Simulation summary

We ran r2SCAN+SOC on S substituting for N (site 1 of 5) in InAl5N5As (space group P3m1) (1 in 15) and found that its DOS near EF (about ±0.4 eV) is 0.116 states/eV per atom.
When Fe₂ZnAl intermetallic (space group P4/mmm, no. 123) is calculated with r2SCAN-L, the DOS near EF (about ±0.4 eV) is 0.619 states/eV per atom, the spin polarization near EF is -47.19 % and the largest single-site spin moment (m_max) is 2.267 Bohr magnetons.
We ran HSE06 on a Lu_{Yb} center in hexagonal Laves phase Os₂Yb (1 in 12) and found that its DOS near EF (about ±0.4 eV) is 0.887 states/eV per atom.
We ran optPBE-vdW on the (001) surface of Sr2Pd (space group Pnma) (19.3 Å film) and found that its DOS near EF (about ±0.4 eV) is 0.561 states/eV per atom.
When LaCu3O4 (space group Pm-3n) is calculated with r2SCAN+rVV10, the DOS near EF (about ±0.4 eV) is 0.401 states/eV per atom.
When a neutral C vacancy (site 1 of 3) in Sc8C5 (space group C2/m) (26-atom cell) is calculated with r2SCAN, the DOS near EF (about ±0.4 eV) is 0.643 states/eV per atom.
When the calcium iridium gallium silicide Ca₂Ir₂GaSi (space group P4mm, no. 99) is calculated with HISS, the DOS near EF (about ±0.4 eV) is 0.313 states/eV per atom.
We ran optB88-vdW on the barium nickel ruthenium germanide BaNiRuGe₂ (space group I4̄m2, no. 119) and found that its DOS near EF (about ±0.4 eV) is 0.392 states/eV per atom.